[PBEsol] UZn2P2O10 (space group C2/m, no. 12): volume = 12.8 Å³/atom
[PBEsol] Cd4Cu2S5O (space group C2/m, no. 12), at a pressure of 7.5 GPa: volume = 16.3 Å³/atom
[r2SCAN] Hf2RhCu3 (space group P4mm, no. 99): volume = 15.2 Å³/atom
[HSE06] Ba2PbS3 (space group P-3m1), P3m1 order with 33% unlike pairs: volume = 30.7 Å³/atom
[vdW-DF3-opt1] Mg4AgAl3 (space group P4/mmm, no. 123): volume = 18.7 Å³/atom
[r2SCAN] ZrPtGe2 (space group P4/nmm): volume = 17.4 Å³/atom
[r2SCAN] PtCuPTe2 (space group Cmc21, no. 36), +1% biaxial strain parallel to (100): volume = 21.8 Å³/atom
[CHGNet 0.3.0 (machine-learned potential)] FeRuO4 (space group Imm2, no. 44): volume = 10.8 Å³/atom